Pd2BeB [#38] was studied in linear response in r2SCAN, where its electron-phonon coupling λ in r2SCAN equals 0.48.

Within linear response in r2SCAN, Mg2CuAl3 [#194] is found to have an electron-phonon coupling λ in r2SCAN of 0.37.